First-principles data

## free-standing Hf$_{0.5}$Zr$_{0.5}$O$_{2}$ slab (parent phase: non-polar orthorhombic Pbcn, orientation: (010), cation layers: 5), 4.9 x 5.7 x 5.2 Å reference cell for hkl, interleaved Hf and Zr planes, uncovered surfaces
r2SCAN+rVV10 results
remark: not checked against measurements
surface stress f along the 4.95 Å cell axis (f > 0 for tension): 1.16 N/m
surface stress ⊥ 4.95 Å cell edge (+ tensile, − compressive): 3.28 N/m
shear surface stress abs(f$_{12}$) (axis 1 along the 4.95 Å lattice vector): 0.25 N/m